First-principles data

B2 RuAl, sheared by +1.5% between the [001] and [110] axes; r2SCAN; average nearest-neighbour interatomic distance: 2.564 Å; smallest first-neighbour distance of ruthenium: 2.564 Å; maximum distance from Ru to its first-shell neighbors: 2.601 Å